DFT results

polar orthorhombic (Pca21) HfO2 with Ti on 6.25% of the cation sites (clamped to the polar phase's (001) plane at +2% biaxial strain, in its own lowest orientation, one quasi-random Hf30Ti2O64 cell) was studied in r2SCAN+rVV10, where its average Bader charge of Ti equals 2.36 e, its average Bader charge of Hf equals 2.73 e and its average Bader charge of O equals -1.35 e.